Formula	Case	Functional	Remark	Result
(2×1) oxygen-covered W(110) surface (½ ML in threefold sites)	HfCl4 adsorbed on a full inhibitor layer of (dimethylamino)trimethylsilane (bound by SiMe3(NMe2) → SiC3H9* + C2H6N*; 1.2 per nm²), less one molecule per cell,, simulation cell cross-section 1.70 nm²	r2SCAN+rVV10	not checked against measurements	molecular ΔE$_{ads}$ (negative for binding) -2.26 eV
bare Cu(111)	reaction HfI4 → HfI3* + I* at a full inhibitor layer of butylphosphonic acid (bound by BuPO3H2 → PC4H10O3* + ½ H2; 5.4 per nm²), 1.48 nm² cell, gas at 10 Pa	transition-state theory on r2SCAN+rVV10	not checked against measurements; a higher saddle may lie on the way; a product has no bond to the surface, and might desorb; a surface atom is drawn up, over an unknown barrier; an inhibitor lifts off the surface, over an unknown barrier; an unconfirmed saddle; includes a rearrangement of the surface; the inhibitors move aside, over an unknown barrier; the product can fall back, so it assumes a further step that takes 1 s; with estimated vibrations	log10 of the net turnover frequency in s⁻¹ at 150 °C, neglecting competing reactions -11.1; log10 of the net turnover frequency in s⁻¹ at 250 °C, neglecting competing reactions -11.5; log10 of the net turnover frequency in s⁻¹ at 350 °C, neglecting competing reactions -11.8